Simulation summary

1. Rb₂K₂Sr₃CaBi₄ [Fmm2]: DFT (PBEsol) (remark: doubtful) one-third of the trace of the high-frequency dielectric tensor 7.154, mean long-wavelength refractive index 2.675
2. Zn₅S₂Se₃ [Imm2]: PET-MAD-S 1.6 (machine-learned potential) ΔH_f -0.9 eV/atom
3. Ti2Os3P2 [R3m]: hybrid DFT (HSE06) volume per atom 14 Å³ per atom
4. Ba₂CrNbS₄O₂ [I4/mmm]: hybrid DFT (HSE06) (remark: not the ground state) calculated energy gap 1.2 eV
5. KHSe [R3m]: DFT (r2SCAN) effective mass of electrons 0.35 m0
6. Ga₃AlBAs₅ [Imm2]: HSE03 calculated minimum direct band gap 1.113 eV
7. V₃Ge [P4/mmm]: DFT (PBEsol) phonon resistivity ρ_ph perpendicular to c at T = 300 K 68.49 μΩ cm, phonon-limited resistivity along the c axis at 300 K 43.79 μΩ cm, total EPC strength λ 0.733, mean free path l_e of conduction electrons at 300 K 1.962 nm [expt.: V3Ge (Pm-3n): resistivity 113.1 μΩ cm, electron–phonon coupling constant 0.7; V3Ge (cubic, Pm-3n): resistivity 89 μΩ cm]
8. W3Rh5 [Amm2]: PET-MAD-S 1.6 (machine-learned potential) volume per atom 14 Å³ per atom
9. TiTa₂V₃N₆ [P3m1]: DFT (LDA) volume per atom 9 Å³ per atom
10. SrAg₂GaSn [I4mm], lattice parameters set to SrAg₂GaGe values: DFT (r2SCAN) ⟨d_NN⟩ 2.733 Å, average nearest-neighbor distance at the 5-coordinate Sn site 2.684 Å
11. CsKLuInCl₆ [R3]: DFT (r2SCAN) wavenumber of the lowest-lying optical phonon at the Brillouin zone centre (negative if imaginary) 37.30 cm-1, one-third of the trace of the high-frequency dielectric tensor 2.913, mean long-wavelength refractive index 1.707, Δn (n_e − n_o) -0.028
12. GaAlN₂ [R3̄m], pressurized to 9 GPa: PET-OMAD-S (machine-learned potential) wavenumber of the lowest-lying optical phonon at the Brillouin zone centre (negative if imaginary) 146.4 cm-1, average κ_L at 300 K 18.11 W/m·K, κ_L (⊥ c, 300 K) 19.89 W/m·K, lattice contribution to the c-axis thermal conductivity at 300 K 14.55 W/m·K, direction-averaged lattice contribution to the thermal conductivity at 300 K with every element isotopically pure 18.24 W/m·K